Q: What does PBEsol give for W3Mo3Cr2N8 in P3m1?
A: The elastic stiffness coefficient c33 is 805.2 GPa, the elastic stiffness coefficient c44 is 228.3 GPa and the Poisson's ratio (Voigt–Reuss–Hill average) is 0.245.

Q: What does PET-MAD-S 1.6 (machine-learned potential) give for a Sb substitutional on Se (SbSe) in Y2CSe in P63/mmc (1 in 8)?
A: The substitution energy is 3.2 eV.

Task: estimate the HSE06 result for Al substituting for Ge (site 2 of 2) in Mg3In2Ge3N8 in P-4 (1 in 6).
Answer: total magnetization of the cell 1 Bohr magnetons

Task: estimate the r2SCAN result for Cu2I4BrCl in Pm.
Answer: transverse elastic wave velocity in the polycrystal 1.381 km s⁻¹ and θD from elastic constants 144.7 K

Q: What does BEEF-vdW give for a neutral Au-on-La antisite defect (AuLa) (next to 7 Pt) in La4Pt3Au in Pmm2 (32-atom cell, from the pure elements) (remark: doubtful: it includes the strain energy of another functional's geometry)?
A: The formation energy is 1.3 eV.

Task: estimate the r2SCAN+SOC result for the (10-10) surface of CaBi in P63/mmc (8.4 Å film) (remark: doubtful).
Answer: E_vac − EF 2.6 eV

Task: estimate the MS-B86bl result for ScBi4SbTe9 in Cm (remark: doubtful: it includes the strain energy of another functional's geometry).
Answer: ΔEf -0.4 eV atom⁻¹

Task: estimate the r2SCAN result for a Re substitutional on Sr (ReSr) in SrSnO3 (strontium stannate) in Imma (1 in 8) (remark: doubtful: the moment doesn't fit the electron count, so bands are partly filled on this k-mesh).
Answer: total magnetization of the cell 3.963 Bohr magnetons and highest spin magnetic moment among all atomic sites 2.233 Bohr magnetons

Task: estimate the r2SCAN result for neutral B at an interstitial site (B_i) in Ca3Pd2 in R-3 (30-atom cell).
Answer: D(E) averaged from about 0.4 eV below to about 0.4 eV above EF 0.429 states/eV per atom

Task: estimate the HSE06 result for a (11-20)-oriented surface of Hf2AsP in P63/mmc (7.4 Å film).
Answer: E_vac − EF 4.0 eV

Task: estimate the PBEsol result for Ti3Cu3S8 in R-3m.
Answer: cell volume per atom 17 Å³ per atom

Task: estimate the PET-OMat-S (machine-learned potential) result for TiRh6Au2 in Immm.
Answer: G_VRH 89.08 GPa, isotropic Young's modulus in the Voigt–Reuss–Hill (VRH) scheme 232.8 GPa, highest zone-center phonon frequency of the computed cell 219.9 cm⁻¹, alloy formation enthalpy from the I4/mmm parent compounds TiRh8 and TiAu8 46.88 meV atom⁻¹, Poisson's ratio (Voigt–Reuss–Hill average) 0.307 and polycrystalline longitudinal sound velocity 4.949 km s⁻¹

Task: estimate the PBEsol result for Fr4Zn2Cd2Sb3As in Imm2.
Answer: ρ_calc 6.274 g/cc, avg. NN distance rNN 3.056 Å, lattice parameter a 4.660 Å, b-axis length 23.91 Å, c 8.020 Å and average distance from As to its 3 nearest neighbors 2.602 Å

Q: What does PBEsol give for an Al substitutional on Fe (AlFe) in GdFe2 in Fd-3m (1 in 16)?
A: The D(E) averaged from about 0.4 eV below to about 0.4 eV above EF is 1.144 states/eV per atom, the spin polarization near the Fermi level is -32.59 % and the highest spin magnetic moment among all atomic sites is 6.762 Bohr magnetons.

Task: estimate the HSE06 result for a (010)-oriented surface of Y3CoTe in P21/m (5.8 Å film).
Answer: computed E_gap 0.0 eV

Q: What does PBEsol+DMFT give for Rh2Co12NiPt in I4/mmm?
A: The computed E_gap is 0.0 eV.

Q: What does PBEsol give for a F substitutional on O (FO) in CuRh2O4 in Fd-3m (1 in 16) (remark: doubtful: the cells may be in different spin or electronic states, so their differences needn't come from the stated change)?
A: The substitution energy is -0.3 eV.

Q: What does MS0 give for a neutral vacant Mg site (VMg) in Mg4As3 in I-43d (56-atom cell)?
A: The D(E) averaged from about 0.4 eV below to about 0.4 eV above EF is 0.509 states/eV per atom.

Q: What does LAK give for Al2O3 (alumina) in Pm?
A: The computed maximum bandgap in the neighbourhood of the Fermi energy is 5.300 eV and the computed gap between the highest occupied and lowest unoccupied levels is 5.300 eV.
Measurements on Al2O3 (phase not stated) find a band gap of 8.8 eV.

Q: What does r2SCAN+D3(BJ)-ATM give for a C substitutional on O (CO) (site 1 of 4) in Sr3Sn2O7 in Cmcm (1 in 14)?
A: The total magnetization of the cell is 2 Bohr magnetons and the highest spin magnetic moment among all atomic sites is 1.248 Bohr magnetons.

Task: estimate the HSE06 result for the (010) surface of PtPd5GeSi2 in Amm2 (22.3 Å film).
Answer: D(E) averaged from about 0.2 eV below to about 0.2 eV above EF 0.155 states/eV per atom

Task: estimate the r2SCAN+rVV10 result for V6CrOs3Ru2 in Immm.
Answer: cell volume per atom 13 Å³ per atom

Task: estimate the HSE06+D3 result for a sheet of BiIn2Sb3Te9 in Cm (1 layer).
Answer: cleavage energy Ecl 0.2 J/m2

Q: What does PBEsol give for a (100)-oriented surface of MgAg2GeO4 in I-4 (7.5 Å film)?
A: The avg. NN distance rNN is 1.913 Å, the vertical distance between the film's topmost and bottommost nuclei is 6.886 Å and the minimum distance between any two atoms is 1.723 Å.

Q: What does r2SCAN+D4 give for a Zn substitutional on Al (ZnAl) in CaAl2Se4 in Cccm (1 in 12)?
A: The substitution energy is 2.2 eV.

Q: What does r2SCAN give for an I substitutional on S (IS) (site 4 of 4) in TaPt3S4Se4 in P3m1 (1 in 12)?
A: The D(E) averaged from about 0.4 eV below to about 0.4 eV above EF is 0.200 states/eV per atom.

Q: What does PBEsol give for an Al substitutional on Mo (AlMo) in Mo2Ga2C in P63/mmc (25% Al)?
A: The D(E) averaged from about 0.4 eV below to about 0.4 eV above EF is 0.383 states/eV per atom.

Q: What does HSE06 give for the (010) surface of Na2CN2 in C2/m (14.8 Å film)?
A: The EA is 1.2 eV.

Task: estimate the r2SCAN result for a (001)-oriented surface of Ag8Al3 in C2/m (10.1 Å film).
Answer: surface energy σ 1.2 J/m2

Q: What does r2SCAN give for a (010)-oriented surface of In4GaAs4Sb in Cm (6.5 Å film)?
A: The computed smallest direct gap is 0.901 eV.

Task: estimate the r2SCAN result for an Au substitutional on Cu (AuCu) in HfCu2 in P6/mmm (1 in 24).
Answer: substitution energy -0.5 eV

Task: estimate the r2SCAN result for a (11-20)-oriented surface of Ca4PdAu2Ag in R-3m (7.6 Å film) (remark: doubtful).
Answer: D(E) averaged from about 0.2 eV below to about 0.2 eV above EF 0.493 states/eV per atom